{"compound": "CsTiNb₂W₈Si₂₂N₄₄", "space_group": "Pm", "method": "r²SCAN", "modulus of elasticity in shear [GPa]": 43, "Young modulus [GPa]": 108}
{"compound": "CdZn₂F₆", "space_group": "P4₂/mnm", "method": "r²SCAN", "modulus of elasticity in shear [GPa]": 29, "Young modulus [GPa]": 79}
{"compound": "Zr6Ga3Si", "space_group": "Amm2", "method": "r²SCAN", "modulus of elasticity in shear [GPa]": 80, "Young modulus [GPa]": 196}
{"compound": "HfPt₅Al", "space_group": "P4/mmm", "method": "r²SCAN", "modulus of elasticity in shear [GPa]": 96, "Young modulus [GPa]": 250}
{"compound": "Cr₃Si₅B", "space_group": "Pmmm", "method": "r²SCAN", "modulus of elasticity in shear [GPa]": 188, "Young modulus [GPa]": 439}
{"compound": "V3W13SnAs", "space_group": "I4mm", "method": "GGA-PBEsol", "modulus of elasticity in shear [GPa]": 108, "Young modulus [GPa]": 282}
{"compound": "ErW₇Ir₂", "space_group": "P4/mmm", "method": "r²SCAN", "modulus of elasticity in shear [GPa]": 104, "Young modulus [GPa]": 276}
{"compound": "Li3Ni2SbO6", "space_group": "Fddd", "method": "r2SCAN+U", "modulus of elasticity in shear [GPa]": 77, "Young modulus [GPa]": 192}
{"compound": "RbTiTe₂", "space_group": "R3̄m", "method": "GGA-PBEsol", "modulus of elasticity in shear [GPa]": 20, "Young modulus [GPa]": 51}
{"compound": "Y4HfN5", "space_group": "I4", "method": "r²SCAN", "modulus of elasticity in shear [GPa]": 138, "Young modulus [GPa]": 331}
{"compound": "Ta₂NiRhBe₂", "space_group": "Cmcm", "method": "r²SCAN", "modulus of elasticity in shear [GPa]": 90, "Young modulus [GPa]": 236}
{"compound": "La₂TiRuO₆", "space_group": "P2₁/c", "method": "r²SCAN", "modulus of elasticity in shear [GPa]": 63, "Young modulus [GPa]": 171}
{"compound": "MgSeO3·3H2O", "space_group": "P213", "method": "r²SCAN", "modulus of elasticity in shear [GPa]": 19, "Young modulus [GPa]": 49}
{"compound": "Cs₂LuYSi₂S₈", "space_group": "P2₁", "method": "r²SCAN", "modulus of elasticity in shear [GPa]": 14, "Young modulus [GPa]": 36}
{"compound": "Os₂B", "space_group": "P6₃/mmc", "method": "r²SCAN", "modulus of elasticity in shear [GPa]": 212, "Young modulus [GPa]": 538}
{"compound": "Mn2O3", "space_group": "R-3", "method": "r2SCAN+U", "modulus of elasticity in shear [GPa]": 72, "Young modulus [GPa]": 190}